Computed values

## tetragonal Zr2Si (space group No. 140), N interstitial
DFT (r2SCAN) results
N binding energy (one added atom): 1.70 eV
relaxation volume Ω_rel of an interstitial nitrogen atom: 9.4 Å3
N-induced change in net cell magnetic moment (one atom added): 0.00 Bohr magnetons

## monoclinic Zr8N7 (space group No. 12), interstitial N
DFT (r2SCAN) results
N binding energy (one added atom): 3.37 eV
relaxation volume Ω_rel of an interstitial nitrogen atom: -0.4 Å3
N-induced change in net cell magnetic moment (one atom added): 0.00 Bohr magnetons

## cubic TaW3 (space group No. 225), N interstitial
DFT (r2SCAN) results
N binding energy (one added atom): 0.08 eV
relaxation volume Ω_rel of an interstitial nitrogen atom: 8.0 Å3
N-induced change in net cell magnetic moment (one atom added): 0.00 Bohr magnetons

## orthorhombic Ti3Nb2B6 (space group No. 65), N interstitial
DFT (r2SCAN) results
N binding energy (one added atom): 0.72 eV
relaxation volume Ω_rel of an interstitial nitrogen atom: 5.8 Å3
N-induced change in net cell magnetic moment (one atom added): 0.00 Bohr magnetons

## Zr8CO3 (space group C2/m), interstitial N
DFT (r2SCAN) results
N binding energy (one added atom): 3.68 eV
relaxation volume Ω_rel of an interstitial nitrogen atom: -0.9 Å3
N-induced change in net cell magnetic moment (one atom added): 0.00 Bohr magnetons

## trigonal PtAs (space group No. 164), N interstitial
DFT (r2SCAN) results
N binding energy (one added atom): -2.81 eV
relaxation volume Ω_rel of an interstitial nitrogen atom: 10.7 Å3
N-induced change in net cell magnetic moment (one atom added): 0.00 Bohr magnetons

## cubic Cd4TeSe3 (space group No. 215), N interstitial
r2SCAN+rVV10 results
N binding energy (one added atom): -3.32 eV
relaxation volume Ω_rel of an interstitial nitrogen atom: 10.5 Å3
N-induced change in net cell magnetic moment (one atom added): 1 Bohr magnetons

## Ti2SiC (space group P63/mmc), interstitial N
DFT-PBEsol results
remark: sensitive to the k-mesh
N binding energy (one added atom): 1.24 eV

## TaW7 (space group Im-3m), interstitial N
DFT (r2SCAN) results
remark: sensitive to the k-mesh
N binding energy (one added atom): -0.81 eV

## triclinic Co13Ir2 (space group No. 2), N interstitial
DFT (r2SCAN) results
N binding energy (one added atom): -1.02 eV
relaxation volume Ω_rel of an interstitial nitrogen atom: 5.6 Å3
N-induced change in net cell magnetic moment (one atom added): -1.03 Bohr magnetons

## HgBiAs (space group P3m1), interstitial N
r2SCAN+rVV10 results
N binding energy (one added atom): -1.60 eV
relaxation volume Ω_rel of an interstitial nitrogen atom: 3.6 Å3
N-induced change in net cell magnetic moment (one atom added): 0.00 Bohr magnetons

## hexagonal Ni5Si3 (space group No. 193), N interstitial
DFT (r2SCAN) results
N binding energy (one added atom): -1.95 eV
relaxation volume Ω_rel of an interstitial nitrogen atom: 11.4 Å3
N-induced change in net cell magnetic moment (one atom added): 0.00 Bohr magnetons

## monoclinic Ti5O2 (space group No. 15), N interstitial
DFT (r2SCAN) results
N binding energy (one added atom): 3.67 eV
relaxation volume Ω_rel of an interstitial nitrogen atom: 1.7 Å3
N-induced change in net cell magnetic moment (one atom added): 0.00 Bohr magnetons

## orthorhombic Zr3InN (space group No. 63), interstitial N
DFT (r2SCAN) results
N binding energy (one added atom): 1.98 eV
relaxation volume Ω_rel of an interstitial nitrogen atom: 5.8 Å3
N-induced change in net cell magnetic moment (one atom added): 0.00 Bohr magnetons

## γ-Ni31Si12, N interstitial
DFT (r2SCAN) results
N binding energy (one added atom): -1.19 eV
relaxation volume Ω_rel of an interstitial nitrogen atom: 8.3 Å3
N-induced change in net cell magnetic moment (one atom added): 0.00 Bohr magnetons

## orthorhombic Fe3B (space group No. 62), N interstitial
DFT (r2SCAN) results
N binding energy (one added atom): -1.00 eV
relaxation volume Ω_rel of an interstitial nitrogen atom: 5.7 Å3
N-induced change in net cell magnetic moment (one atom added): -0.65 Bohr magnetons

## orthorhombic BaMg4Ga2 (space group No. 65), N interstitial
DFT (r2SCAN) results
N binding energy (one added atom): 1.22 eV
relaxation volume Ω_rel of an interstitial nitrogen atom: 1.3 Å3
N-induced change in net cell magnetic moment (one atom added): 0.00 Bohr magnetons

## Nb14S5 (space group Pnma), interstitial N
DFT (r2SCAN) results
N binding energy (one added atom): 2.24 eV
relaxation volume Ω_rel of an interstitial nitrogen atom: 4.5 Å3
N-induced change in net cell magnetic moment (one atom added): 0.00 Bohr magnetons

## rhombohedral Zn2TeSe (space group No. 160), N interstitial
r2SCAN+rVV10 results
N binding energy (one added atom): -3.12 eV
relaxation volume Ω_rel of an interstitial nitrogen atom: 11.4 Å3
N-induced change in net cell magnetic moment (one atom added): 1 Bohr magnetons

## monoclinic TiGeSi (space group No. 15), N interstitial
DFT (r2SCAN) results
N binding energy (one added atom): -0.90 eV
relaxation volume Ω_rel of an interstitial nitrogen atom: 9.7 Å3
N-induced change in net cell magnetic moment (one atom added): 0.00 Bohr magnetons

## cubic Zr3Ni6Al2 (space group No. 229), N interstitial
DFT (r2SCAN) results
N binding energy (one added atom): 4.14 eV
relaxation volume Ω_rel of an interstitial nitrogen atom: -3.0 Å3
N-induced change in net cell magnetic moment (one atom added): 0.00 Bohr magnetons

## Nb8Ni2PdSb4 (space group I-42m), interstitial N
DFT (r2SCAN) results
N binding energy (one added atom): -0.04 eV
relaxation volume Ω_rel of an interstitial nitrogen atom: 10.5 Å3
N-induced change in net cell magnetic moment (one atom added): 0.00 Bohr magnetons

## monoclinic NiPt3Si4 (space group No. 11), N interstitial
DFT (r2SCAN) results
N binding energy (one added atom): -0.91 eV
relaxation volume Ω_rel of an interstitial nitrogen atom: 11.9 Å3
N-induced change in net cell magnetic moment (one atom added): 0.00 Bohr magnetons

## orthorhombic Fe6GaB2 (space group No. 71), N interstitial
DFT (r2SCAN) results
N binding energy (one added atom): -0.74 eV
relaxation volume Ω_rel of an interstitial nitrogen atom: 7.0 Å3
N-induced change in net cell magnetic moment (one atom added): -0.47 Bohr magnetons